DFT results

Calculations on tetragonal CaF$_{2}$H$_{2}$K$_{2}$ in I4/mmm with r2SCAN+rVV10 yield a volume per atom of 18.9 Å^3/atom.
Calculations on trigonal BrClZr in P-3m1 with vdW-DF-cx yield a volume per atom of 22.9 Å^3/atom.